Calculations on the orthorhombic ordered Ba0.5Sr0.5AuAs(211) surface [#58] with r2SCAN+rVV10 yield an E_surf of 0.79 J/m². Calculations on monoclinic S5Sb2Si [#15] with r2SCAN+rVV10 yield an atomic volume of 25.2 Å^3/atom. Calculations on monoclinic C2NaO2 [#14] with diffusion Monte Carlo on cohesion (with LDA's fixed nodes, against r2SCAN) yield a DMC correction to E_coh of -0.09 eV atom⁻¹. With r2SCAN meta-GGA, we obtain for monoclinic CoK2O3 [#12] a shear modulus of 20 GPa and an elastic modulus (E) of 51 GPa. With r2SCAN meta-GGA, we obtain for orthorhombic B4IrRuZr2 [#31] an atomic volume of 11.5 Å^3/atom. With r2SCAN meta-GGA, we obtain for Sr2Ga2Te5 [Cc] an atomic volume of 35.1 Å^3/atom. With r2SCAN+rVV10, we obtain for the triclinic C26H22O2N6S16(01-1) surface [#2] an E_surf of 0.16 J/m². With PBEsol+DMFT at 600 K with a fixed double counting, paramagnetic, we obtain for Mn3Pd [P63/mmc] (double counting: fixed, kelvin: 600) an energy gap from paramagnetic DMFT of 0.0 eV, a maximum persistent local magnetic moment along one axis in the paramagnetic state (DMFT) of 3.70 μB and a largest instantaneous local magnetic moment along one axis from DMFT of 3.79 μB. With derived from diffusion Monte Carlo on cohesion (with LDA's fixed nodes) and from the RPA on formation and cohesion (on r2SCAN's orbitals), we obtain for anti-K2NiF4-type As2Ca4O a RPA underbinding in the cohesive energy of 0.27 eV atom⁻¹. With r2SCAN meta-GGA, we obtain for the tetragonal O6Ru2W(110) surface [#113] an E_surf of 1.48 J/m². Calculations on monoclinic Cu3O4Ru [#12] with r2SCANh (remark: the magnetic order is undecided) yield a magnetic moment of 0.00 μB per atom. Calculations on monoclinic Ag5S3 [#14] with r2SCAN+rVV10 yield a calculated minimum direct band gap of 0.75 eV. With r2SCAN+rVV10, we obtain for monoclinic Bi3Pd5Sc2 [#8] an atomic volume of 20.3 Å^3/atom. Calculations on CuFe5O8 [P2/c] with HSE06 hybrid DFT yield a formation energy of -1.58 eV atom⁻¹. Calculations on ZrBr4 [P2/c] with r2SCAN+rVV10 yield an atomic volume of 32.1 Å^3/atom. With r2SCAN+U, we obtain for tetragonal IrO6RuTi [#102] a shear modulus of 101 GPa and an elastic modulus (E) of 269 GPa.